First-principles data

We ran r²SCAN+rVV10 on Al1 K6 Na3 Sb4 in P6₃/mmc and found that its mean Bader charge on potassium atoms is 0.73 e, its mean Bader charge on sodium atoms is 0.78 e, its mean Bader charge on aluminum atoms is 1.46 e and its mean Bader charge on antimony atoms is -2.04 e.
We ran r²SCAN on As1 B2 Ge1 Ta4 in P6̄m2 and found that its mean Bader charge on tantalum atoms is 1.40 e, its mean Bader charge on germanium atoms is -0.93 e, its mean Bader charge on boron atoms is -1.75 e and its mean Bader charge on arsenic atoms is -1.16 e.
When FeSi2 in C2/m is calculated with r²SCAN, the mean Bader charge on iron atoms is -0.60 e and the mean Bader charge on silicon atoms is 0.30 e.
When Be1 Ca2 O7 Si2 in P4̄2₁m is calculated with r²SCAN, the mean Bader charge on calcium atoms is 1.64 e, the mean Bader charge on beryllium atoms is 1.77 e, the mean Bader charge on silicon atoms is 3.30 e and the mean Bader charge on oxygen atoms is -1.67 e.
We ran r²SCAN on Li1 Pu2 S4 Sc1 in P2/m and found that its mean Bader charge on lithium atoms is 0.91 e, its mean Bader charge on scandium atoms is 1.77 e, its mean Bader charge on plutonium atoms is 1.52 e and its mean Bader charge on sulfur atoms is -1.43 e.
We ran r²SCAN+rVV10 on Ge4 Sn2 Te7 in R3̄m and found that its mean Bader charge on tin atoms is 0.70 e, its mean Bader charge on germanium atoms is 0.39 e and its mean Bader charge on tellurium atoms is -0.42 e.
When Ag2 Ga2 Y1 in I4/mmm is calculated with r²SCAN, the mean Bader charge on yttrium atoms is 1.72 e, the mean Bader charge on silver atoms is -0.51 e and the mean Bader charge on gallium atoms is -0.35 e.
When In2 Mg6 Sn1 in P4₂/mnm is calculated with r²SCAN, the mean Bader charge on magnesium atoms is 1.06 e, the mean Bader charge on indium atoms is -2.29 e and the mean Bader charge on tin atoms is -1.78 e.
We ran r²SCAN+rVV10 on C16H8Ag2F6N2O4 in C2/c and found that its mean Bader charge on silver atoms is 0.70 e, its mean Bader charge on carbon atoms is 0.59 e, its mean Bader charge on oxygen atoms is -1.24 e, its mean Bader charge on nitrogen atoms is -1.27 e, its mean Bader charge on hydrogen atoms is 0.10 e and its mean Bader charge on fluorine atoms is -0.68 e.
When In5 La2 Ni3 in Cmc2₁ is calculated with r²SCAN, the mean Bader charge on lanthanum atoms is 1.35 e, the mean Bader charge on nickel atoms is -0.73 e and the mean Bader charge on indium atoms is -0.10 e.
We ran r²SCAN+rVV10 on Cs1 K1 O1 in R3m and found that its mean Bader charge on cesium atoms is 0.70 e, its mean Bader charge on potassium atoms is 0.77 e and its mean Bader charge on oxygen atoms is -1.47 e.
We ran r²SCAN on Au1 Ba1 Ge1 in P2₁3 and found that its mean Bader charge on barium atoms is 1.27 e, its mean Bader charge on gold atoms is -0.98 e and its mean Bader charge on germanium atoms is -0.30 e.
We ran r²SCAN+rVV10 on Ba8 Bi4 O3 in I4/mmm and found that its mean Bader charge on barium atoms is 1.33 e, its mean Bader charge on bismuth atoms is -1.56 e and its mean Bader charge on oxygen atoms is -1.46 e.
When Cl6 Cs1 K1 Pb2 in R3 is calculated with r²SCAN+rVV10, the mean Bader charge on cesium atoms is 0.88 e, the mean Bader charge on potassium atoms is 0.88 e, the mean Bader charge on lead atoms is 1.33 e and the mean Bader charge on chlorine atoms is -0.74 e.
When C14H18N2OS in P-1 is calculated with r²SCAN+rVV10, the mean Bader charge on carbon atoms is 0.18 e, the mean Bader charge on hydrogen atoms is 0.07 e, the mean Bader charge on oxygen atoms is -1.22 e, the mean Bader charge on nitrogen atoms is -1.33 e and the mean Bader charge on sulfur atoms is -0.01 e.
We ran r²SCAN+rVV10 on Ce1 Li1 Se4 U1 in Imma and found that its mean Bader charge on lithium atoms is 0.90 e, its mean Bader charge on cerium atoms is 1.82 e, its mean Bader charge on uranium atoms is 2.00 e and its mean Bader charge on selenium atoms is -1.18 e.
When Bi2 Ir1 Mg6 in Immm is calculated with r²SCAN+rVV10, the mean Bader charge on magnesium atoms is 1.49 e, the mean Bader charge on iridium atoms is -4.41 e and the mean Bader charge on bismuth atoms is -2.25 e.
When Cu1 Mn1 Pd2 in P4/mmm is calculated with r²SCAN, the mean Bader charge on manganese atoms is 0.91 e, the mean Bader charge on palladium atoms is -0.52 e and the mean Bader charge on copper atoms is 0.12 e.
When layered alpha-LiAlO₂ is calculated with r²SCAN, the mean Bader charge on lithium atoms is 0.90 e, the mean Bader charge on aluminum atoms is 2.58 e and the mean Bader charge on oxygen atoms is -1.74 e.
We ran r²SCAN on In1 Nb6 Ta1 in Pm3̄ and found that its mean Bader charge on tantalum atoms is -0.38 e, its mean Bader charge on niobium atoms is 0.22 e and its mean Bader charge on indium atoms is -0.94 e.
When La2 Pt4 Si3 Sn1 in P4̄m2 is calculated with r²SCAN, the mean Bader charge on lanthanum atoms is 1.65 e, the mean Bader charge on platinum atoms is -1.43 e, the mean Bader charge on tin atoms is 0.61 e and the mean Bader charge on silicon atoms is 0.60 e.
When Mo3 N1 Zn2 in P4₁32 is calculated with r²SCAN, the mean Bader charge on molybdenum atoms is 0.61 e, the mean Bader charge on zinc atoms is -0.15 e and the mean Bader charge on nitrogen atoms is -1.54 e.
When Fe1 Ru1 in P4/mmm is calculated with r²SCAN, the mean Bader charge on iron atoms is 0.54 e and the mean Bader charge on ruthenium atoms is -0.54 e.
We ran r²SCAN on O6 Pb1 Sn1 Sr2 in P2₁/c and found that its mean Bader charge on strontium atoms is 1.63 e, its mean Bader charge on lead atoms is 2.14 e, its mean Bader charge on tin atoms is 2.55 e and its mean Bader charge on oxygen atoms is -1.32 e.
When C₁₁H₁₉Cl₂FeN₂PS in P1̄ is calculated with r²SCAN+rVV10, the mean Bader charge on nitrogen atoms is -1.49 e, the mean Bader charge on hydrogen atoms is 0.07 e, the mean Bader charge on iron atoms is 1.24 e, the mean Bader charge on carbon atoms is 0.02 e, the mean Bader charge on phosphorus atoms is 2.53 e and the mean Bader charge on sulfur atoms is -0.90 e.
We ran r²SCAN on delta-Ni₅Ga₃ and found that its mean Bader charge on nickel atoms is -0.22 e and its mean Bader charge on gallium atoms is 0.37 e.
We ran r²SCAN+U+rVV10 on Cl8 Cs6 V1 in Fm3̄m and found that its mean Bader charge on cesium atoms is 0.86 e, its mean Bader charge on vanadium atoms is 1.46 e and its mean Bader charge on chlorine atoms is -0.83 e.
We ran r²SCAN+rVV10 on C14H10BrMnN2O3S in P-1 and found that its mean Bader charge on bromine atoms is -0.60 e.
We ran r²SCAN on Co4 Ta1 Ti3 in R3̄m and found that its mean Bader charge on titanium atoms is 1.34 e, its mean Bader charge on tantalum atoms is 0.77 e and its mean Bader charge on cobalt atoms is -1.19 e.
We ran r²SCAN+rVV10 on Cd2 P3 Sb1 Sn2 in C2 and found that its mean Bader charge on cadmium atoms is 0.57 e, its mean Bader charge on tin atoms is 0.88 e, its mean Bader charge on antimony atoms is -0.38 e and its mean Bader charge on phosphorus atoms is -0.84 e.
We ran r²SCAN on Mn1 Nb1 Ti4 in C2/m and found that its mean Bader charge on titanium atoms is 0.69 e, its mean Bader charge on niobium atoms is -0.79 e and its mean Bader charge on manganese atoms is -1.99 e.
When Tl2MnSnSe4 in I-42m is calculated with r²SCAN+rVV10, the mean Bader charge on thallium atoms is 0.57 e, the mean Bader charge on manganese atoms is 1.11 e, the mean Bader charge on tin atoms is 1.25 e and the mean Bader charge on selenium atoms is -0.88 e.